{"formula": "the reaction MoO2I* → MoOI* + O* on Mo(321)", "xc": "optB88-vdW//rev-vdW-DF2", "remark": "the same calculation in rev-vdW-DF2 missed its lab check", "Ea from the adsorbed reactant [eV]": 0.16}